First-principles data

With PET-MAD-S 1.6 (machine-learned potential), we obtain for Sn3TiO8 in Immm an energy of mixing from TiO2 and SnO2 in the P42/mnm structure of 22.17 meV/atom.
With rigid-ion Morse (force field), we obtain for SnTiO4 in I4_1md an energy of mixing from TiO2 and SnO2 in the P42/mnm structure of 10.70 meV/atom.